HfMn4As2 [P42/mnm], (100) surface, 10.4 Å film by DFT (PBEsol) (remark: doubtful) => computed band gap 0.00 eV
Sc2PtPd [Fm-3m], (110) surface, 6.9 Å slab by HSE06 hybrid DFT => computed band gap 0.00 eV
Nb2WB6 [R-3m] by DFT (PBEsol) => computed band gap 0.00 eV
TiCoGe, (10-10) film, about 10 Å thick (on the ordered crystal's own axes), with Ni for the outermost Co by HSE06 hybrid DFT => computed band gap 0.00 eV